{"compound": "CsCaI3", "space_group": "R-3c", "system": "(10-10) surface, 7.5 Å film", "method": "hybrid DFT (HSE06)", "average nearest-neighbor distance [angstrom]": 3.165, "slab thickness d between the centres of the outermost atoms [angstrom]": 7.327, "shortest interatomic distance [angstrom]": 2.934}